Computed values

Crystal; System; Theory; Remark; Result
V_O with added H near the a-Al2O3/a-InGaZnO4 interface; 1.5 Å into the amorphous InGaZnO4 from interface 1; HSE06 hybrid DFT; "one site in one model; one charge is only metastable; the glass itself may hold the carrier; the passivant doesn't stay bonded at the defect; a nearby site is lower; a lower state of another sort isn't counted; this method missed its lab check"; transition level above valence band of amorphous InGaZnO4 (+3/+1) 2.68 eV
model 2 of the a-SiO2/a-InGaZnO4 interface with a nearby O vacancy and added H; 1.7 Å into the amorphous SiO2 from interface 1; TASK; "one site in one model; a metastable level in HSE06; the passivant doesn't stay bonded at the defect; a nearby site is lower; a lower state of another sort isn't counted; includes a wider rearrangement of the stack; the same calculation in HSE06 missed its lab check"; transition level above valence band of amorphous InGaZnO4 (+2/+1) 1.19 eV
interstitial O near the interface of amorphous HfO2 on amorphous InGaZnO4; 3.9 Å into the amorphous HfO2 from interface 1, bonded to 3 Hf + 1 O at charge +2, bonded to 3 Hf at charge -2; HSE06 hybrid DFT; "one site in one model; a metastable level; the glass itself may hold the carrier; includes a wider rearrangement of the stack; the defect moves or rebonds away from this site; not converged with the cell's size; its depth differs with its charge; this method missed its lab check"; "transition level above valence band of amorphous InGaZnO4 (0/-2) 1.84 eV; transition level above valence band of amorphous InGaZnO4 (-1/-2) 0.96 eV; transition level below conduction band of amorphous InGaZnO4 (-1/-2) 1.66 eV; transition level above valence band of amorphous HfO2 (-1/-2) 0.59 eV; transition level below conduction band of amorphous HfO2 (-1/-2) 4.96 eV"